DFT results

## InGaZnO4 (amorphous, surface OH: 6.9 nm⁻²), band of the Si-O stretch of OH bonded to Ga and Si (one mode per cell) at the reacting site after the step O-SiH2(NHtBu)* + H2O → O-SiH2(OH)* + tBuNH2 (earlier: SiH2(NHtBu)2 binds at O-H and loses NHtBu as tBuNH2), cell area 1.2 nm²
PBEsol results
remark: such values missed their lab check in r2SCAN+rVV10; one small patch, and a learned potential made the glass; the product may have lower forms
harmonic wavenumber: 795 cm-1

## SiO2(101) (α-cristobalite, 4.9 single silanols/nm²), band of the bend of CH bonded to two C and Hf (mixed with the C-C stretch of CH bonded to two C and Hf; the 4th highest in wavenumber of 6 such; 4 modes per cell) at the reacting site after the step O-H* + HfCp2Cl2 → O-Hf(C5H5)2Cl* + HCl, cell area 1.6 nm²
r²SCAN+rVV10 results
remark: such values missed their lab check in r2SCAN+rVV10; the product may have lower forms
harmonic wavenumber (intensity-weighted mean): 1036 cm-1
harmonic wavenumber with D in place of H: 788 cm-1

## adsorbate-free Mo(110), band of the C-C stretch of CH bonded to two C and Mo (mixed with the bend of CH bonded to two C and two Mo; the 3rd highest in wavenumber of 3 such; one mode per cell) at the reacting site after the step C5H5* → C5H4* + H* (earlier: Cp is adsorbed alone), cell area 1.1 nm²
r²SCAN+rVV10 results
remark: such values missed their lab check in r2SCAN+rVV10; the product may have lower forms
harmonic wavenumber: 1091 cm-1
harmonic wavenumber with D in place of H: 1045 cm-1

## hydroxylated monoclinic HfO2(-111), with 2.3 terminal OH and 2.3 bridging OH per nm², band of the O-H stretch of OH bonded to Hf (one mode per cell) at the reacting site before the step O-H* + SiCl4 → O-SiCl3* + HCl, 1.3 nm² cell
PBEsol results
remark: such values missed their lab check in r2SCAN+rVV10
harmonic wavenumber: 3704 cm-1

## bare Ru(0001), band of the C-H stretch of CH3 bonded to Si (the lower in wavenumber of 2 such; one mode per cell) at the reacting site after the step SiMe3* → SiMe2* + Me* (earlier: SiMe3(NMe2) dissociates at its bond to NMe2), 1.0 nm² cell
r²SCAN+rVV10 results
remark: such values missed their lab check in r2SCAN+rVV10; the product may have lower forms
harmonic wavenumber: 2758 cm-1
anharmonic wavenumber (Morse estimate): 2626 cm-1
harmonic wavenumber with D in place of H: 2009 cm-1

## amorphous Si3N4 with 4.3 NH2 and 4.3 NH per nm², band of the symmetric N-H stretch of hydrogen-bonded NH2 bonded to Si (one mode per cell) at the reacting site after the step N-H* + Hf(NMe2)4 → N-Hf(NMe2)3* + HNMe2, 1.2 nm² cell
PBEsol results
remark: such values missed their lab check in r2SCAN+rVV10; one small patch, and a learned potential made the glass; the product may have lower forms
harmonic wavenumber: 3411 cm-1

## zinc-blende Si0.5Ge0.5, (B_{Ge} + V_{Si}) complex, an ordered alloy, charge +1, C3v symmetry, local vibrational mode: the 2nd highest of 4, mostly of atoms other than the defect's B, degenerate, in a phonon gap
HSE06 at r²SCAN's lattice results
remark: its lab check passed, but had no case like this
harmonic wavenumber (64-site cell, one k-point): 336 cm-1

## otherwise H-terminated Si(110), band of the symmetric C-H stretch of CH3 bonded to Si (mixed with the symmetric C-H stretch of CH3 bonded to Ga; one mode per cell) at the reacting site after the step Ga(CH3)3(g) → Ga(CH3)2* + CH3* (at two bonded surface atoms (bare Si and bare Si)), cell area 1.3 nm²
r²SCAN+rVV10 results
remark: the product may have lower forms
harmonic wavenumber: 3002 cm-1
anharmonic wavenumber (Morse estimate): 2873 cm-1
harmonic wavenumber with D in place of H: 2154 cm-1

## Al2O3 (amorphous, surface OH: 7.2 nm⁻²), band of the O-H stretch of hydrogen-bonded OH bonded to two Al (the higher in wavenumber of 2 such; one mode per cell), cell area 1.1 nm²
rev-vdW-DF2 results
remark: such values missed their lab check in r2SCAN+rVV10; one small patch, and a learned potential made the glass
harmonic wavenumber: 3396 cm-1

## diamond-cubic Ge (space group Fd-3m), Ga on Ge's site next to Si on Ge's site, at the measured lattice, charge -1, C3v symmetry, local vibrational mode: the 2nd highest of 2, 2-fold degenerate
r2SCAN results
harmonic wavenumber: 380 cm-1
harmonic wavenumber (64-site cell, one k-point): 385 cm-1
harmonic wavenumber (³⁰Si in place of ²⁸Si at the defect's Si): 370 cm-1

## C (space group Fd-3m), Ge on C's site next to N on C's site, charge -1, Cs symmetry, local vibrational mode: the only one
RPBE at r²SCAN's lattice results
harmonic wavenumber: 1450 cm-1